Calculated properties

gaseous Ir(C2H5)(acac)(cod)I (acac: acetylacetonate, cod: 1,5-cyclooctadiene) was studied in ωB97X-D3(BJ), where its dipole moment equals 5.56 D.